Compound; System; Theory; Remark; Nuclear quadrupole coupling constant C_Q of ¹⁷O [MHz]
amorphous InGaZnO4 of low density (5.24 g/cm³); O atom (bonded to 2 Ga and 1 Zn at 1.82 to 1.94 Å), defect-free, quenched sample 8; HSE06 on r2SCAN geometries; "such values missed their lab check; a learned potential made the glass"; 6.31